hexagonal Ru (space group No. 194), defect pair of interstitial hydrogen and off-center fluorine substituting for ruthenium, supercell, N$_{sites}$ = 96
functional: PBEsol on rescaled r2SCAN geometries
remark: not checked against measurements; may include binding to the vacancy beside F; the interaction reaches far, so further shells and periodic images may matter
binding energy (of the most stable configuration found, positive if they attract): 0.465 eV